First-principles data

We ran r²SCAN+rVV10 with HSE06 band edges on hexagonal MoSe2 (0001) covered by tetragonal BaHfN2 (001) and found that its band offset VBM(BaHfN2) − VBM(MoSe2) is 0.770 eV and its band offset CBM(BaHfN2) − CBM(MoSe2) is 1.51 eV.